Calculated properties

| compound | space group | theory | film k at 248 nm | film n at 248 nm |
|---|---|---|---|---|
| Y5Au2 | C2/c | r2SCAN, with independent particles | 1.40 | 1.67 |
| Y2CdPb3 | Cmmm | r2SCAN, with independent particles | 2.47 | 1.46 |
| K2Fe4O7 | P-31m | r2SCAN+U with the gap of HSE06, with independent particles | 0.89 | 2.50 |
| magnesium orthovanadate | Cmce | r2SCAN+U with the gap of HSE06, with independent particles | 0.10 | 2.75 |
| tetragonal Ba2YCu3O6 | P4/mmm | r2SCAN+U with the gap of HSE06, with independent particles | 0.37 | 2.49 |
| hexagonal perovskite Ba3NiIr2O9 | - | r2SCAN, with independent particles | 1.06 | 2.62 |
| In4SbTe3 | I4/mmm | r2SCAN+rVV10, with independent particles | 2.36 | 1.30 |
| PdSbTe | P213 | r2SCAN+rVV10, with independent particles | 2.05 | 1.40 |